Calculated properties

With rev-vdW-DF2, we obtain for the band of the bend of CH bonded to two C and Hf (the 5th highest in wavenumber of 6 such; 2 modes per cell) at the reacting site before the step O-Hf(C5H5)(NMe2)(OH)* + H2O → O-Hf(C5H5)(OH)2* + HNMe2 (earlier: HfCp(NMe2)3 binds at O-H and loses NMe2 as HNMe2, then H2O replaces the grafted group's NMe2 with OH, releasing HNMe2) on (101) surface of α-cristobalite SiO2 with 4.9 Q³ silanols/nm² (1.6 nm² cell) (remark: not checked against measurements) an absolute IR intensity A per cell (E-field perpendicular to the surface) of 0.2 km/mol.